Simulation summary

- low-density amorphous InGaZnO4 (5.24 g/cm³), Ga atom (bonded to 4 O; 3.20 Å from the defect) at an O vacancy holding one H (charge +1; as H on metal; the missing O was bonded to 2 Ga and 1 Zn; nearest metals Ga at 1.9 Å, Zn at 2.7 Å, Ga at 3.1 Å, Zn at 3.2 Å and Ga at 3.3 Å): LAK on r2SCAN geometries (remark: such values missed their lab check; a learned potential made the glass) gallium-71 quadrupolar coupling C_Q -18.3 MHz